Simulation summary

Formula; Symmetry; Case; Method; Remark; Result
amorphous SiO2 surface bearing 4.1 OH groups per nm²; -; "reaction O-SiHCl2* + H2O → O-SiHCl(OH)* + HCl (co-reactant's ligand exchange; following O-H* + SiHCl3 → O-SiHCl2* + HCl; the grafted Si is bonded to one O of the surface), 1.45 nm² simulation cell"; transition-state theory on r2SCAN+rVV10; "this method missed its lab check on barriers; one patch of a glass that a learned potential made"; "log10 k_ads→TS (k in s⁻¹) at 300 °C 6.4; log10 k_ads→TS (k in s⁻¹) at 400 °C 7.1"
BN (boron nitride); F-43m, cubic; under (111)[-1-12] shear, all other stress components relaxed; DFT-r2SCAN; -; lowest phonon frequency at 23.2% shear strain (small-supercell wavevectors, translational modes excluded, negative if imaginary) 13.58 THz
monoclinic ZrO2; P21/c; Li on Zr's site, in its lowest form at each charge; DD-r2SCAN; not checked against measurements; "lowest eigenvalue of the elastic dipole tensor in charge state -3, with the Fermi level at the VBM (positive for lattice expansion) 1.7 eV; intermediate principal value of the force dipole tensor (elastic dipole, positive for dilation of the crystal) in the -3 charge state, EF at the valence band top 2.1 eV; P1 in the -3 charge state for EF = Ev (elastic dipole principal values ordered P1 ≥ P2 ≥ P3, positive for dilatation of the crystal) 15.2 eV"
zinc-blende gallium arsenide; -; silicon-hydrogen pair (Si_Ga–H_i), charge 0, C3v symmetry, local vibrational mode: the 2nd highest of 3, a bend or wag of H across its bond to Si, 2-fold degenerate; DFT-r2SCAN; -; fraction of the mode's kinetic energy localized on the defect's H atom 0.99
gas-phase dissociative ionization e⁻ + TeH(OSiMe3) → TeH⁺ + OSiMe3 + 2 e⁻; -; -; CCSD(T)//ωB97X-D3(BJ); not checked against measurements; thermodynamic threshold energy at 0 K 11.72 eV
Ti3AlC(001)/a-HfO2/Ti3AlC(001) stack; -; "O atom (bonded to 3 Hf at 1.97 to 2.08 Å; 4.1 Å into the amorphous HfO2 from the electrode's outer plane) in a stack"; r2SCAN ΔSCF; "atoms' shifts narrowly missed their lab check; one small model of the interface; the stack's own moments are left out; the shift's zero is unsure by a few tenths of an eV"; O 1s core-level shift with respect to the mean binding energy in a-HfO2 3–5.5 Å from the metal -0.25 eV
4-layer stack of H-MoTe2 in AbA BcB AbA BcB stacking; -; stacking listed bottom to top, anions in uppercase; DFT (LDA); not checked against measurements; "vdW gap d_vdW between layers 1 and 2 from the bottom (atomic plane to atomic plane) 3.332 Å; vdW gap d_vdW between layers 2 and 3 from the bottom (atomic plane to atomic plane) 3.343 Å; vdW gap d_vdW between layers 3 and 4 from the bottom (atomic plane to atomic plane) 3.336 Å"
Si-Si bond cleavage in SiH2(SiH3)-SiH3 (a cluster model of silicon) by F⁻ in aqueous solution; -; 1 further explicit water, etchant at 1 mol/L, associative path; PBE0-D3(BJ)/SMD//B3LYP-D4; "this method missed its lab check; with so few waters the separated reactants lie too high, so the etchant seems too reactive"; "Gibbs free energy of the fourth transition state (H transfer) relative to the separated reactants at 25 °C 62.2 kJ mol⁻¹; Gibbs free energy of the product complex relative to the separated reactants at 25 °C -34.0 kJ mol⁻¹"